First-principles data

atomic Cl adsorbed on fluorinated bixbyite Y2O3(111), with 3.1 bridging F per nm², coverage 0.52 per nm² by HSE06-D3//r²SCAN+rVV10 (remark: not checked against measurements; the program warned about an electronic state; a self-trapped state could be lower; the gap nearly closes, so it's sensitive to the cell and method) → E_ad (negative values indicate attraction to the surface) -1.52 eV, adsorption energy with respect to 1/2 Cl₂(g) -0.21 eV
AlMe2Cl adsorbed on bare Si(111), with adatoms and rest atoms (2×2), coverage 0.65 per nm², intact by RPA@PBEsol//r²SCAN+rVV10 (remark: not checked against measurements; partly dissociated, with a bond stretched by over 18%; counts from the monomer, though the vapour can be largely dimers; at best metastable, as a reacted form is lower in r2SCAN+rVV10) → E_ad (negative values indicate attraction to the surface) -1.34 eV
Hf(MeCp)2Me(OMe) adsorbed on bare Cu(111), coverage 0.67 per nm², intact by vdW-DF2 (remark: the same calculation in r2SCAN+rVV10 missed its lab check) → E_ad (negative values indicate attraction to the surface) -0.72 eV
AlMe adsorbed on α-cristobalite SiO2(101) with 4.9 single silanols per nm², coverage 0.61 per nm², intact by r²SCAN+rVV10 (remark: this method missed its lab check) → E_ad (negative values indicate attraction to the surface) -0.89 eV
atomic O adsorbed on Si0.5Ge0.5(100)-(2×1), with one Cl on each dimer atom, coverage 0.82 per nm² by HSE06-D3//r²SCAN+rVV10 (remark: not checked against measurements; one random arrangement of the alloy; a bond of the surface opens) → E_ad (negative values indicate attraction to the surface) -6.28 eV, adsorption energy with respect to 1/2 O₂(g) -3.57 eV
B₂H₆ on clean RuAl(110), coverage 1.00 per nm², intact by vdW-DF2 (remark: the same calculation in r2SCAN+rVV10 missed its lab check; at best metastable, as a reacted form is lower in r2SCAN+rVV10) → E_ad (negative values indicate attraction to the surface) -0.38 eV
TiCl₄ on clean monoclinic WO₃(001), coverage 0.92 per nm², intact by ωB97M-V//r²SCAN+rVV10 (remark: not checked against measurements) → E_ad (negative values indicate attraction to the surface) -1.06 eV
AlMe3 adsorbed on β-Si3N4(0001) with 6.0 OH and 6.0 NH per nm², coverage 0.67 per nm², intact by RPA+rSE@PBEsol//r²SCAN+rVV10 (remark: not checked against measurements; counts from the monomer, though the vapour can be largely dimers; the surface is metastable, as it has a lower form) → E_ad (negative values indicate attraction to the surface) -1.05 eV
EtOH adsorbed on θ-TaN(0001), with a full layer of NH in the places of the next N, coverage 1.12 per nm², intact by vdW-DF2 (remark: not checked against measurements; an idealized termination) → E_ad (negative values indicate attraction to the surface) -0.36 eV
SiMe3(NHSiMe3) adsorbed on bare CoSi2(111), ending in a Si-Co-Si trilayer, coverage 0.91 per nm², intact by vdW-DF2 (remark: not checked against measurements) → E_ad (negative values indicate attraction to the surface) -0.57 eV
SiI₄ on Ru(0001) precovered with 0.25 ML O in hcp sites, (2×2) cell, coverage 0.99 per nm², intact by r²SCAN+rVV10 (remark: not checked against measurements; at best metastable, as a reacted form is lower in r2SCAN+rVV10) → E_ad (negative values indicate attraction to the surface) -3.31 eV
SbCl₃ adsorbate on a hydroxylated α-Al₂O₃(0001) surface with a bridging OH coverage of 15.3 per nm², coverage 0.73 per nm², intact by ωB97M-V//r²SCAN+rVV10 (remark: not checked against measurements) → E_ad (negative values indicate attraction to the surface) -0.96 eV
(3-aminopropyl)triethoxysilane adsorbed on Mo(110), with half a layer of O in threefold hollows (2×1), coverage 0.55 per nm², intact by rev-vdW-DF2 (remark: not checked against measurements) → E_ad (negative values indicate attraction to the surface) -2.00 eV
ZnEt2 adsorbed on a free monolayer of MoS2, coverage 0.72 per nm², intact by RPA+rSE@PBEsol//r²SCAN+rVV10 (remark: not checked against measurements) → E_ad (negative values indicate attraction to the surface) -0.51 eV
adsorbed SiCl₂F₂ on the Si-terminated (011) facet of IrSi (axes chosen so that b < a < c) by RPBE//rev-vdW-DF2 (remark: the same calculation in rev-vdW-DF2 missed its lab check) → adsorption energy, with more negative values meaning stronger binding 0.23 eV, formation energy referenced to gas-phase HF, SiH₄, HCl and H₂ -3.46 eV
Al(CH₃)₂Cl on Al/Ni-terminated NiAl(110) by optB88-vdW//rev-vdW-DF2 (remark: the same calculation in rev-vdW-DF2 missed its lab check) → adsorption energy, with more negative values meaning stronger binding -1.21 eV, formation energy referenced to solid Al and gas-phase CH₄, HCl and H₂ -1.28 eV